Simulation summary

With DFT-r2SCAN, we obtain for a (112)-oriented In$_6$Ni$_4$Y surface (I-42m) (non-spin-polarized) a surface energy of 1.3 J/m2.
With the study of doping limits (r²SCAN, against HSE06's band edges), we obtain for chalcopyrite GaCuTe$_2$ (I-42d) a n-type doping limit below the conduction-band bottom of 0.609 eV and a p-type doping limit above the valence-band top of -0.38 eV.
Calculations on a (101)-oriented C$_6$H$_8$N$_4$S surface (P2$_1$/c) with r²SCAN+rVV10 yield a surface energy of 0.2 J/m2.
Calculations on Au$_2$OsSc$_8$ (C2/m) with DFT-r2SCAN yield an energy of formation of -0.5 eV/atom.
Calculations on SrN$_6$ (Fddd) with DFT-HSE06 yield a volume of 15 Å³/atom.
Calculations on In$_{31}$HfSb$_{32}$ (P-43m) with r²SCAN+rVV10 yield a volume of 35 Å³/atom.
With the study of a defect (r²SCAN+rVV10, against HSE06's band edges, with one trapped carrier's self-interaction removed), we obtain for $\mathrm{P_{Te}}$ in ordered Mg$_{0.75}$Hg$_{0.25}$Te (P-43m) a defect's formation energy in mid-gap, under the growth that favours it of 1.18 eV.
Calculations on Ni$_6$Mo$_2$P$_3$ (Pmmn) with DFT-r2SCAN yield a bulk modulus of 239 GPa.
Calculations on a (21-37)-oriented Mo$_2$Nb$_3$Ta$_2$ surface (R-3m) with DFT-r2SCAN yield a work function of 3.8 eV.
Calculations on Al$_4$ZnCa$_3$O$_{10}$ (Pca2$_1$) with G0W0@r²SCAN (with r²SCAN's spin-orbit coupling added) yield a theoretical least direct gap by G0W0 with spin-orbit coupling of 6.51 eV and a theoretical excess of the least direct gap over the band gap by G0W0 with spin-orbit coupling of 0.03 eV.
Calculations on NaGdO2 (R-3m) with DFT-HSE06 yield a theoretical band gap of 5.6 eV.
Calculations on the (001) surface of NdVO3 (Pnma) with DFT-r2SCAN yield a surface energy of 1.6 J/m2.
With DFT-r2SCAN, we obtain for zinc-blende InAs (F-43m) an electronic permittivity by r2SCAN of 13.79. As measured, it has an electronic permittivity of 12.25 (300 K).
With r²SCANh, we obtain for Cu$_5$AgY$_{18}$Si$_6$S$_{42}$ (R3) a theoretical band gap with spin-orbit coupling of 2.68 eV, a density of 4.06 g/cm³ and an energy above competing phases of 2 meV/atom.
Calculations on a (100)-oriented low-BaSi$_2$O$_5$ surface with DFT-r2SCAN yield an ionization energy of 5.0 eV.
Calculations on chalcopyrite InAgTe$_2$ with DFT-r2SCAN yield a bulk modulus of 42 GPa. Experiment gives it a bulk modulus of 29.6 GPa (chalcopyrite).
With r²SCAN+rVV10, we obtain for Hf$_3$La$_2$O$_9$ (C2/m) a volume of 14 Å³/atom.
With DFT-r2SCAN, we obtain for the (131) surface of Bi2TeO6 (Cmce) a surface energy of 0.9 J/m2.
Calculations on Hf$_7$IrP$_{16}$O$_{56}$ (P1) with DFT-HSE06 yield a theoretical band gap of 1.9 eV.
With r²SCAN+rVV10, we obtain for a (111)-oriented ZnC$_4$H$_2$O$_4$·2H$_2$O surface (Cc) a surface energy of 0.4 J/m2.
Calculations on MnLi$_2$N$_2$ (P-3m1) with DFT-r2SCAN yield a theoretical band gap of 1.4 eV.
Calculations on SmOF (R-3m) with DFT-HSE06 (remark: 4f levels left out) yield a theoretical least direct gap of 6.24 eV.
With DFT-r2SCAN, we obtain for V$_3$TaC (Pnma) a theoretical band gap of 0.0 eV.
Calculations on quaternary Heusler SnNiCoMn with DFT-r2SCAN yield an energy of the cheapest swap of two unlike atoms of 0.06 eV.
Calculations on AlIrSr$_2$ (Amm2) with DFT-r2SCAN yield a bulk modulus of 37 GPa.
With DFT-r2SCAN, we obtain for MoYN$_3$ (Pna2$_1$) a density of 6.19 g/cm³, an energy above competing phases of 43 meV/atom and a cohesive energy of 5.90 eV/atom.
With r²SCAN, with HSE06's ε∞, we obtain for GdLiO$_2$ (Pnma) a highest vibration at Γ, with the longitudinal shift of 703 cm⁻¹.
Calculations on Na$_2$TeO$_3$ (P2$_1$/c) with r²SCAN+rVV10 yield a net moment of 0.0 μB/atom.
With DFT-r2SCAN, we obtain for MnGa (R-3m) a density of 7.10 g/cm³, an energy above competing phases of 67 meV/atom, a cohesive energy of 3.20 eV/atom and a states at Fermi level of 0.54 per eV per atom.
Calculations on the (0001) surface of Zr3Ta2Ga3 (P63/mcm) with DFT-r2SCAN yield a work function of 3.6 eV.
Calculations on N-phase NbNaO$_3$ with DFT-r2SCAN yield a hole self-trapping energy of 0.59 eV and a depth of the self-trapped hole's level of 1.72 eV.
Calculations on SmInS3 (Pmc21) with DFT-HSE06 yield an energy of formation of -1.5 eV/atom.